compound	system	functional	remark	net Mo growth per cycle at 400 °C [atoms/nm²]
thermal ALD of Mo on Mo(110) from MoO2I2, then Al(CH3)3	doses: 10 Pa for 2 s then 100 Pa for 10 s, with 5 s purges	a mean-field microkinetic model on r2SCAN+rVV10//rev-vdW-DF2 (worse than guessing on published processes)	this model missed its lab check; saturation is unsure, as dense layers rebuild the surface; no growth of Mo, with solid Al2O3 favoured; that may be false, as this functional puts deposition too far uphill; not yet steady	0.018